r²SCAN+rVV10 run on amorphous SiO2 with 4.1 Si-CH3 per nm², band of the rock of CH3 bonded to Si (mixed with the motion of the slab's own bonds; the higher in wavenumber of 2 such; 10 modes per cell), in-plane cell area of 1.5 nm² (remark: one small patch, and a learned potential made the glass; less sure, as it couples to atoms that were held) finished: relative weight of the specified vibration in the band = 70 %
r²SCAN+rVV10 run on amorphous InGaZnO4 surface with 6.9 OH groups per nm², band of the umbrella of CH3 bonded to C (mixed with the wag of CH2 bonded to C and N; 2 modes per cell) at the reacting site before the step O-H* + O-SiH2(NEt2)* → (O)2SiH2* + HNEt2 (earlier: SiH2(NEt2)2 binds at O-H and loses NEt2 as HNEt2), in-plane cell area of 1.2 nm² (remark: one small patch, and a learned potential made the glass) finished: relative weight of the specified vibration in the band = 79 %
r²SCAN+rVV10 run on bare silicon (001) surface with a 2×1 reconstruction, band of the rock of GeH3 bonded to Si (mixed with the motion of the slab's own bonds; 2 modes per cell) at the reacting site after the step GeH4(g) → GeH3* + H* (at the two atoms of one dimer (bare Si and bare Sn)), in-plane cell area of 2.4 nm² (remark: the product may have lower forms) finished: relative weight of the specified vibration in the band = 78 %
r²SCAN+rVV10 run on β-Si3N4(0001) with 6.0 NH2 and 6.0 NH per nm², band of the rock of NH2 bonded to Si (the highest in wavenumber of 3 such; one mode per cell) at the reacting site before the step N-H* + N-Hf(NH2)3* → (N)2Hf(NH2)2* + NH3 (earlier: HfCl4 binds at N-H and loses Cl as HCl, then NH3 replaces the grafted group's Cl with NH2, releasing HCl (three times)), 1.5 nm² cell finished: relative weight of the specified vibration in the band = 68 %